Simulation summary

| Crystal | Space group | Case | Theory | Result |
|---|---|---|---|---|
| Ag<sub>2</sub>CdSiS<sub>2</sub>Se<sub>2</sub> | C2, #5 | (001) plane strained biaxially by -1.6% | HSE06 | calculated minimum direct band gap 1.867 eV; median photon energy hν for optical transitions 6.548 eV |
| Ca<sub>2</sub>ZrO<sub>4</sub> | I4/mmm, #139 | in the unit cell of Ca<sub>2</sub>MoO<sub>4</sub> | WC | calculated minimum direct band gap 3.574 eV |
| Ga<sub>2</sub>Si<sub>2</sub>P<sub>3</sub>Br<sub>3</sub> | - | atomically thin sheet | N12-SX | calculated minimum direct band gap 3.124 eV |
| Rb<sub>2</sub>CdGe | Cmcm, #63 | - | PBE0 | calculated minimum direct band gap 1.366 eV |